VFePd$_4$ (Pmmm) by r²SCAN+SOC → Fe orbital moment for magnetization along the b axis 0.063 μB, orbital moment per Fe atom (M ∥ c) 0.064 μB
Sr$_5$NbN$_4$F$_2$ (Amm2) by r²SCAN → electron effective mass along [001] 0.90 m0, electron effective mass m$_e$* along the b direction 1.0 m0, electron effective mass along a 3.1 m0
Eu$_2$Ta$_2$O$_7$ (Cmcm) by r²SCAN+U → T$_{CW}$ 2.1 K
TiMn$_4$Pt$_{15}$ (P4/mmm) by r²SCAN+SOC → magnetocrystalline anisotropy K -0.80 MJ/m³, MCA energy -0.37 meV per magnetic atom
MnNi$_{15}$Sn$_4$ (P4/mmm) by r²SCAN+SOC → orbital moment per Mn atom (M ∥ c) 0.014 μB, μ$_{orb}$ of Mn (spins ∥ a) 0.016 μB
NaAu$_3$Ge (Pa-3), 197Au Mössbauer resonance by r²SCAN → Au quadrupole splitting -1.99 mm/s, principal EFG component V$_{zz}$ at the Au site -18.4 ×10²¹ V/m², asymmetry parameter η of the Au EFG tensor 0.36
rock-salt columbium carbide by r²SCAN0 → lattice constant a 4.454 angstrom; vs measured: a = 4.47 Å (face centered cubic)
Ni14GaSb (P4/mmm) by r²SCAN+SOC → magnetocrystalline anisotropy K 0.050 MJ/m³, MCA energy 0.0046 meV per magnetic atom